We ran DFT (r2SCAN) on Al$_4$ZrTi$_2$O$_{12}$ (R$\bar{3}$, no. 148) ([11$\bar{2}$0] axis strained uniaxially by -3%) and found that its unit cell dimension c is 27.21 Å, its D$_{calc}$ is 4.407 g cm⁻³, its average nearest-neighbour interatomic distance is 1.858 Å, its shortest Zr–neighbor distance in the first coordination shell is 2.100 Å, its longest Zr–neighbour distance in the first coordination sphere is 2.111 Å and its average strain perpendicular to the loading direction is 0.943 %.

We ran DFT (PBEsol) on VWTa$_2$C$_4$ (R$\bar{3}$m, no. 166) and found that its atomic volume is 10.3 Å³ per atom.

When HfPd$_2$Cu (P4/mmm, no. 123) is calculated with TPSS, the density of states N(E) averaged over approximately E$_F$ ± 0.2 eV is 0.315 states/eV per atom and the ⟨v$_F$⟩ is 6.210 10⁵ m/s.

When Fe$_2$ZnSi (P4/mmm, no. 123) is calculated with DFT (PBEsol) (remark: without LO-TO splitting), the ω$_{max}$(Γ) is 362 1/cm.

We ran DFT (r2SCAN) on NbIrCo2 (Amm2) (-2% uniaxial strain along [010]) and found that its density of states N(E) averaged over approximately E$_F$ ± 0.2 eV is 0.738 states/eV per atom, its strain-induced change in total energy is 6.796 meV per atom and its σ (uniaxial, tension positive) is -8.514 GPa.

When VHf$_2$TaSi$_4$ (Pmmm, no. 47) (under 6 GPa pressure) is calculated with DFT (PBEsol), the atomic volume is 14.9 Å³ per atom.

When Zr5Cu3 (P4/mmm) (+1% biaxial strain in the (001) plane) is calculated with MACE-MPA-0 (machine-learned potential), the strain-induced change in total energy is 1.128 meV per atom and the mean in-plane stress (negative in compression) is 0.980 GPa.

When Pd$_2$Co$_3$Ni$_2$ (R3m, no. 160) ((11$\bar{2}$0) plane strained biaxially by -3%, remaining dimensions unchanged) is calculated with DFT (PBEsol), the total magnetic moment per atom is 1.02 μB/atom.

We ran DFT (r2SCAN) on ordered RhAsTe$_{0.75}$Se$_{0.25}$ (R3, no. 146) and found that its atomic volume is 19.4 Å³ per atom.

When Cu$_7$Pb (I4/mmm, no. 139) is calculated with hybrid DFT (HSE06) (remark: doubtful: it relaxed to a cell whose proportions differ from the given one's by over 8%), the atomic volume is 13.7 Å³ per atom.

When C14H18Br2At2N2 (P-1) (+1.5% uniaxial strain along [100], other dimensions held) is calculated with DFT (r2SCAN), the average nearest-neighbour interatomic distance is 1.298 Å, the shortest N–neighbor distance in the first coordination shell is 1.352 Å and the longest N–neighbour distance in the first coordination sphere is 1.353 Å.

When HfSn$_2$S$_6$ (C2/m, no. 12) is calculated with MACE-MPA-0+D3(BJ) (machine-learned potential), the wavenumber of the lowest-lying optical phonon at the Brillouin zone centre (negative if imaginary) is 44.51 1/cm.